{"formula": "single Co adatom on Cu(111) with Mo in a quarter of its top layer", "xc": "DFT-PBEsol", "remark": "functionals disagree on its spin; the added element's arrangement is assumed", "distance to the nearest Cu atom (at the easiest hop's saddle) [Å]": 2.20, "height above the clean surface's outermost atom (at the easiest hop's saddle) [Å]": 1.26, "Bader charge (at the easiest hop's saddle) [e]": -0.01, "magnitude of its Hirshfeld spin moment (at the easiest hop's saddle) [μB]": 1.61}